DFT results

formula & system & functional & remark & result \\
\hline
CaTiO$_3$ with the perovskite structure & (001) film at +3% biaxial strain, space group Pmn21, pseudocubic axes a ≤ b, single domain at 0 K and fixed strain & DFT-PBEsol & the same calculation in r2SCAN+rVV10 missed its lab check; the cell is polar, so this may be a frozen ferroelectric's response; r2SCAN+rVV10 overestimates undoped CaTiO3's permittivity & smallest principal static dielectric constant ε$_s$,min 36.4; middle eigenvalue of the static dielectric tensor 48.8; static relative permittivity ε$_r$ (maximum principal value) 58.9 \\
tetragonal rutile SnO$_2$ & Ta$_{\mathrm{Sn}}$–Al$_{\mathrm{Sn}}$ pair, net charge 0 e & DFT-r2SCAN & - & ⟨q$_{Bader}$⟩ over 2 O atoms at 1.3 Å from the defect centre -1.30 e; ⟨q$_{Bader}$⟩ over 2 O atoms at 2.4 Å from the defect centre -1.36 e; ⟨q$_{Bader}$⟩ over 2 O atoms at 2.6 Å from the defect centre -1.27 e; ⟨q$_{Bader}$⟩ over 2 O atoms at 3.3 Å from the defect centre -1.38 e; ⟨q$_{Bader}$⟩ over 2 O atoms at 3.4 Å from the defect centre -1.28 e; ⟨q$_{Bader}$⟩ over 2 O atoms at 4.0 Å from the defect centre -1.29 e \\
gas-phase reaction Al(CH3CH(CH3)O)(CH3)2 + Si(OOH)(OSiH3)3 → Al(OOSi(OSiH3)3)(CH3CH(CH3)O)(CH3) + CH4 & second reactant: a molecular model of a hydroperoxide; surface modeled: silica & PBE0-D3(BJ)//ωB97X-D3(BJ) & not checked against measurements; the new group bends back onto the metal, which a surface may not allow & enthalpy of reaction at 298 K -185.9 kJ/mol \\
amorphous InGaZnO4 of low density (5.24 g/cm³) & O vacancy holding one H (charge 0; as H on metal; the missing O was bonded to 1 In and 2 Zn; nearest metals Zn at 1.8 Å, In at 1.9 Å, Zn at 2.1 Å, Zn at 2.5 Å and Zn at 3.2 Å) & DFT-r2SCAN & not checked against measurements; a learned potential made the glass; this form is never the stable one in HSE06 & rms EPR linewidth ΔB$_{rms}$ (whole pattern, In, Ga and H hyperfine structure) 97.8 mT; standard deviation σ of the entire In, Ga and H hyperfine pattern in ESR after removing the nucleus with the largest contribution 11.9 mT; spin participation number divided by the number of atoms in the cell (N ≈ 170) 0.056 \\